Computed values

optB88-vdW//rev-vdW-DF2 predicts that CCCHC(CF)O adsorbed on Al/Cu-terminated θ-CuAl2(101) (remark: the same calculation in rev-vdW-DF2 missed its lab check) has a formation energy ΔE$_f$ with respect to gaseous CH$_4$, H$_2$O, HF and H$_2$ of 7.72 eV.
r²SCAN gives extra Cu atom at an interstitial site near the amorphous SiO$_2$/amorphous InGaZnO$_4$ interface (0.2 Å into the amorphous InGaZnO4 from interface 2, bonded to 4 O at charge +3, bonded to 2 O at charge +1, Fermi level at the VBM of amorphous InGaZnO4, against fcc Cu) (remark: one site in one model; not checked against measurements) an E$_f$ (q = +1) of -0.83 eV.
HISS gives interstitial O near the interface of Al2O3 on As-terminated In0.5Ga0.5As(001) (3.1 Å into the In0.5Ga0.5As from interface 1, the upper As-terminated (001) face of In0.5Ga0.5As against Al2O3, bonded to 1 As + 1 Ga at charge 0, bonded to 1 Al + 1 Ga at charge -2, Fermi level at the VBM of In0.5Ga0.5As, against O2 molecules) (remark: one site in one model; its depth differs with its charge; not checked against measurements) an E$_f$ (q = -2) of 0.11 eV.
RPBE//rev-vdW-DF2 predicts that atomic hydrogen on the Si-terminated (011) surface of MnP-type RhSi (lattice axes b < a < c), precovered with 8.2 I atoms per nm² (slab cell with a surface area of 1.58 nm²) (remark: the same calculation in rev-vdW-DF2 missed its lab check on clean surfaces) has a ΔE$_{form}$, H$_2$(g) reference of -0.02 eV and an E$_{ads}$ − E$_{ads}$(clean surface), positive if weaker of 0.20 eV.
RPBE//rev-vdW-DF2 gives C$_2$H$_5$ adsorbed on Ru(0001) precovered with trimethylenemethane at 2.9 per nm² (1.02 nm² cell, tmm: trimethylenemethane) (remark: the same calculation in rev-vdW-DF2 missed its lab check on clean surfaces) an E$_{form}$ using CH$_4$ gas and H$_2$ gas as references of 2.93 eV and an E$_{ads}$ − E$_{ads}$(clean surface), positive if weaker of 1.29 eV.
DD-PBE0 predicts that an O vacancy holding one H in amorphous In-Y oxide (In:Y = 5:1) (site-averaged, Fermi level at the conduction band minimum (n-type limit), ½O$_2$ and ½H$_2$ references) (remark: a learned potential made the glass; not checked against measurements) has an E$_f$ (q = +1) of 3.53 eV.
optB88-vdW//rev-vdW-DF2 predicts that hydrogen adatom on Si-terminated WSi$_2$(112) (tetragonal) bearing 6.4 preadsorbed CH groups per square nanometre (slab cell with a surface area of 1.24 nm²) (remark: the same calculation in rev-vdW-DF2 missed its lab check on clean surfaces; the surface itself rearranges) has a ΔE$_{form}$, H$_2$(g) reference of -0.44 eV and an E$_{ads}$ − E$_{ads}$(clean surface), positive if weaker of 0.14 eV.
rev-vdW-DF2 gives Co(CH$_3$CH(CH$_3$)NCHCNCH(CH$_3$)CH$_3$) adspecies on the (110) surface of Co/Si-terminated CoSi$_2$ (remark: this method missed its lab check) a formation energy referenced to solid Co and gas-phase CH$_4$, NH$_3$ and H$_2$ of 5.23 eV.
HSE06 predicts that Al-on-Si substitution near the SiO$_2$/polar Al$_{0.25}$Ga$_{0.75}$N interfaces (1.9 Å into the amorphous SiO2 from interface 2, the N face, (000-1), of Al0.25Ga0.75N against SiO2, at a site bonded to 1 N + 3 O, Fermi level at the VBM of Al0.25Ga0.75N, against fcc Al and Si) (remark: one site in one model; a hybrid's energy for a metal is a doubtful reference; not checked against measurements) has an E$_f$ (q = 0) of 1.33 eV and an E$_f$ (q = -1) of 2.63 eV.
r²SCAN predicts that an N vacancy near the interface of a Si$_3$N$_4$ layer on the polar faces of GaN (2.2 Å deep in a-Si$_3$N$_4$ on N-face GaN (000$\bar{1}$), interface 2, 3 Si neighbours, Fermi level at the GaN valence-band maximum, chemical potential from the N$_2$ molecule) (remark: one site in one model; not converged with the cell's size; not checked against measurements) has an E$_f$ (q = +1) of -0.46 eV.
RPBE//rev-vdW-DF2 predicts that SiH$_2$Cl adsorbed on the Si-terminated (110) face of Mo$_3$Si after preadsorption of 3.7 PF$_3$ species per nm² (slab cell with a surface area of 1.35 nm²) (remark: the same calculation in rev-vdW-DF2 missed its lab check on clean surfaces) has a ΔE$_f$ (vs. SiH$_4$(g), HCl(g), H$_2$(g)) of -0.61 eV and an E$_{ads}$ − E$_{ads}$(clean surface), positive if weaker of 0.75 eV.
rev-vdW-DF2 gives CH$_3$CHI* on CO-precovered Mo(110), 10.7 CO nm⁻² (slab cell with a surface area of 1.12 nm²) (remark: this method missed its lab check on clean surfaces; the layer rearranges into a higher form than its reference, and a lower one may exist; an adsorbed state may be short-lived) a ΔE$_f$ (vs. CH$_4$(g), HI(g), H$_2$(g)) of 2.19 eV.
HISS gives the Ga vacancy (V_Ga) near the Al$_2$O$_3$/Ga-terminated GaAs(001) interface (3.2 Å into the GaAs from interface 1, the upper cation-terminated (001) face of GaAs against Al2O3, at a site bonded to 4 As, Fermi level at the VBM of GaAs, against α-Ga) (remark: one site in one model; includes a wider rearrangement of the stack; not converged with the cell's size; a hybrid's energy for a metal is a doubtful reference; not checked against measurements) an E$_f$ (q = 0) of 2.88 eV.
RPBE//rev-vdW-DF2 gives Ru/Si-terminated CsCl-type RuSi(110) precovered with 14.4 Si per nm², with Ru(C$_6$H$_6$) adsorbed (slab cell with a surface area of 0.97 nm²) (remark: the same calculation in rev-vdW-DF2 missed its lab check on clean surfaces; the surface itself rearranges) an E$_{form}$ (ref. Ru(s), CH$_4$(g), H$_2$(g)) of 6.56 eV and an E$_{ads}$ − E$_{ads}$(clean surface), positive if weaker of -0.68 eV.
optB88-vdW//rev-vdW-DF2 gives SiH$_2$OC(CF$_3$)(CHC(CF$_3$)(O))/Rh(100) (remark: the same calculation in rev-vdW-DF2 missed its lab check; some starts fell apart, so it may be short-lived) an E$_{form}$ relative to H$_2$O, CH$_4$, SiH$_4$, HF and H$_2$ gases of 5.92 eV.
r²SCAN gives fluorine substituting for oxygen in amorphous InGaZnO$_4$ (E$_F$ at the CB minimum, chemical potentials set to half the F$_2$ and O$_2$ energies, oxygen site previously 1.82 Å from Ga, 2.01 Å from Zn and 2.11 Å from In) (remark: a learned potential made the glass; not checked against measurements; one site in one model; includes a lasting rearrangement of the glass) an E$_f$ (q = +1) of -0.82 eV.